[DFT-r2SCAN] YAl3N4 (space group No. 8), point defect Ag(Y), chemically ordered alloy: nearest-neighbour Ag–N distance, charge state +2 = 2.06 Å, off-centre displacement of the Ag atom at charge +2 = 0.68 Å, nearest-neighbour Ag–N distance, charge state 0 = 2.11 Å, off-centre displacement of the Ag atom at charge 0 = 0.09 Å